DFT results

According to r²SCAN+U, CaMn2Fe14O24 [C2/m] has a stabilization energy of the lowest collinear or noncollinear state relative to the ferromagnet of 182 meV per magnetic atom. According to r²SCAN+U, Li8Mn3Sn4O15 [C2/m, #12] has a stabilization energy of the lowest collinear or noncollinear state relative to the ferromagnet of 63 meV per magnetic atom. At the r²SCAN+U level, NaCu3Zn2Ru2O12 [Pn-3, #201] shows a stabilization energy of the lowest collinear or noncollinear state relative to the ferromagnet of 58 meV per magnetic atom. At the r²SCAN+U level, KCu3Mg2Ru2O12 [Pn-3, #201] shows a stabilization energy of the lowest collinear or noncollinear state relative to the ferromagnet of 62 meV per magnetic atom. According to r²SCAN+rVV10, Bi14Fe12MoO42 [C2, #5] has a stabilization energy of the lowest collinear or noncollinear state relative to the ferromagnet of 223 meV per magnetic atom. According to r²SCAN, Ta4Mn5CoAl2 [C2/m] has a stabilization energy of the lowest collinear or noncollinear state relative to the ferromagnet of 87 meV per magnetic atom. According to r²SCAN, SrCa3Ni2Ir2O12 [Pnn2] has a stabilization energy of the lowest collinear or noncollinear state relative to the ferromagnet of 53 meV per magnetic atom. According to r²SCAN, MnIr2B [R3m, #160] has a stabilization energy of the lowest collinear or noncollinear state relative to the ferromagnet of 126 meV per magnetic atom.